Computed values

According to r²SCAN, NaNd3GeS7 [P6_3] has an EFG Vzz (Na) of 0.41 ×10²¹ V/m², a η of the EFG at Na of 0.00, a magnitude of e²qQ/h at the Na site of 1.02 MHz, a Na NQR frequency ν_NQR (highest line) of 0.511 MHz, an EFG Vzz (Ge) of -2.51 ×10²¹ V/m² and a η of the EFG at Ge of 0.00.
At the r²SCAN level, cubic Laves phase ThIr2 shows an EFG Vzz (Th) of 0.00 ×10²¹ V/m².